## Ti2WGa2 (P4/mbm)
TM results
E_f: -0.39 eV atom⁻¹

## Sr3BSbO3 (P6_3/mmc), Se incorporated on the Sb sublattice, 1 in 6
GGA-PBEsol results
substitutional energy: -0.17 eV

## Ti2SiAs3 (P-4m2), neutral As-on-Si antisite defect, 48-atom cell, from the pure elements
OFR2 results
remark: doubtful: it includes the strain energy of another functional's geometry
defect formation enthalpy ΔHf: 0.28 eV

## orthorhombic gadolinium scandium oxide
optB88-vdW+U results
largest on-site spin moment: 6.840 μB

## Mn2CoNi (I-4m2)
r²SCAN results
remark: doubtful: it relaxed to a cell whose proportions differ from the given one's by over 8%; without LO-TO splitting
ω_max(Γ): 288 cm⁻¹

## CoPt2Cu (P4/mmm), (1 1 0) face, 7.6 Å film
LDA results
electron work function: 5.48 eV

## BaMg2PtAu (I4mm)
GGA-PBEsol results
E_f: -0.66 eV atom⁻¹

## Ta3Si2 (P4/mbm)
WC results
remark: doubtful: it includes the strain energy of another functional's geometry
E_f: -0.60 eV atom⁻¹

## BaLaBi (I4/mmm), (1 0 0) face, 7.4 Å film
r2SCAN+D4+SOC results
remark: doubtful: it includes the strain energy of another functional's geometry
surface energy γ: 0.67 J/m²

## TiV2 (I4/mmm)
PET-MAD-S 1.6 (machine-learned potential) results
E_f: 0.05 eV atom⁻¹

## SrMg2As2 (P-3m1), (10-11) face, 6.8 Å film
HSE results
theoretical smallest direct gap: 2.181 eV

## scheelite zirconium orthogermanate, Zn incorporated on the Zr sublattice, 1 in 8
MS1 results
net spin magnetisation per cell: 1.999 μB
largest on-site spin moment: 0.192 μB

## CsCl2 (I4/mmm), neutral H interstitial, 30-atom cell
EV93 results
remark: doubtful: differences from other cells or methods may come from unequal k-meshes, smearings or other settings
largest on-site spin moment: 0.402 μB

## GeSi2 (P2_1/m)
HSE results
theoretical electronic band gap: 1.02 eV

## ordered In0.4Ga0.4Al0.2N (C2), (1 0 0) face, 7.4 Å film
GGA-PBEsol results
E_vac − E_VBM: 4.26 eV

## ilmenite-type ZnGeO3 (R-3), Co substituting for Zn, 1 in 8
r2SCAN+rVV10 results
net spin magnetisation per cell: 3 μB
largest on-site spin moment: 2.611 μB